DFT results

| Compound | Case | Theory | Remark | Result |
|---|---|---|---|---|
| C on Si's site near the interface of nitrided SiO2 on 4H-SiC(11-20) | in 4H-SiC, d = 3.7 Å from interface 2, site CN = 4 (C) | HSE06 hybrid DFT | one site in one model | net spin magnetic moment in charge state -2 0.00 μ_B; d_min of the C atom (bond to C, q = -2) 1.58 Å; IAO-based partial atomic charge on C at total charge -2 -0.26 e |
| an O vacancy with added S near the interface of amorphous SiO2 on amorphous InGaZnO4 (model 2) | 2.3 Å into the amorphous InGaZnO4 from interface 1 | HSE06 hybrid DFT | one site in one model | net spin magnetic moment in charge state +2 0.00 μ_B; nearest-neighbour distance of the S atom (S–O), q = +2 1.612 Å; IAO-based partial atomic charge on S at total charge +2 0.19 e |